- CaMn2GeN4 (Cmcm): r2SCAN meta-GGA volume 11 Å³ per atom
- Ag2TiF6 (P42/mnm): r2SCAN meta-GGA volume 15 Å³ per atom